Calculated properties

At the AM05 level, In3 Lu5 in No. 193 shows a cell parameter a of 8.775 angstrom and a length of lattice vector c of 6.272 angstrom.